Computed values

1. reaction MoF2Cl3(g) + e⁻ → MoF2Cl2⁺(g) + Cl(g) + 2e⁻: PBE0-D3(BJ)//ωB97X-D3(BJ) (remark: not checked against measurements) thermochemical threshold Eth(0 K) 11.35 eV
2. the aqueous cleavage of the Si-Ge bond of Si(GeH3)(OH)2-GeH3 (a cluster model of SiGe) by water (helped by H3PO4), 3 further explicit waters, etchant at 1 mol/L, associative path: LC-ωPBE-D3(BJ)/SMD//B3LYP-D4 (remark: this method missed its lab check) free energy of the product complex with respect to the isolated reactants at 25 °C -70.6 kJ/mol
3. gas-phase dissociative ionization e⁻ + Ta(OMe)4 → Ta(OMe)3⁺ + OCH3 + 2 e⁻: PBE0-D3(BJ)//ωB97X-D3(BJ) (remark: not checked against measurements) thermochemical threshold Eth(0 K) 9.39 eV
4. 4H-silicon carbide, defect pair of an O interstitial defect and a C self-interstitial, 4H polytype, charge 0, on the C site with 4 Si at 1.88 to 1.90 Å: DFT (r2SCAN) Bader partial charge q on one silicon atom lying 2.6 Å from the defect center 2.75 e, Bader partial charge q on one carbon atom lying 2.7 Å from the defect center -2.75 e, Bader partial charge q on one silicon atom lying 2.8 Å from the defect center 2.84 e, Si QTAIM charge (single atom, 3.0 Å from the defect centre, lower-valued of 2 site types there) 2.72 e, Bader charge on a single Si atom at 3.0 Å from the defect centre, the higher of 2 distinct values there 2.78 e, Bader partial charge q on one carbon atom lying 3.2 Å from the defect center -2.75 e